{"formula": "ordered Sr0.5Ca0.5Mg2", "sg": "P63mc", "xc": "DFT-PBE", "remark": "doubtful: it includes the strain energy of another functional's geometry", "energy of mixing from SrMg2 and CaMg2 in the P63/mmc structure [meV/atom]": 2.932}